Computed values

According to LDA, Tl2GeS [I-42d, No. 122] has a theoretical energy gap of 0.00 eV. At the HSE06 level, Cs2ZnF4 [I4/mmm, No. 139] shows a theoretical energy gap of 6.89 eV. According to PBEsol, Ga3PSb2 [P3m1, No. 156] (+4.5% shear strain between [0001] and [11-20]) has a theoretical energy gap of 0.00 eV. According to B3PW91, Ge3Si7 [R3m, No. 160] has a theoretical energy gap of 1.53 eV. When Si0.70Ge0.30 (alloy, amorphous) is measured, the optical gap is 1.5 eV (film, hydrogenated amorphous alloy). According to HSE06, In3AlAs2Sb2 [P3m1, No. 156] (-2% uniaxial strain along [0001]) has a theoretical energy gap of 0.00 eV. According to SCAN+rVV10, Zr3S2Se4 [P-3m1, No. 164] (-1% biaxial strain in the (0001) plane) has a theoretical energy gap of 0.43 eV. According to DD-PBE0, SnWMoS6 [Cm, No. 8] (+2% uniaxial strain along [010]) has a theoretical energy gap of 0.65 eV. According to HISS, Zr2Ga [I4/mcm] has a theoretical energy gap of 0.00 eV. When it is measured, the band gap is 0 eV (C16, a metal, no gap). According to vdW-DF3-opt2, TiVNi [I4mm, No. 107] has a theoretical energy gap of 0.00 eV. According to HSE06, ScAl2N3 [Imm2, No. 44] has a theoretical energy gap of 3.76 eV. At the PBEsol+SOC level, SrCo2Ge2 [I4/mmm, No. 139] (on the lattice of SrRu2Ge2) shows a theoretical energy gap of 0.00 eV. At the HSE12s level, CdPbSnSe2Te [Imm2, No. 44] (remark: doubtful) shows a theoretical energy gap of 0.37 eV.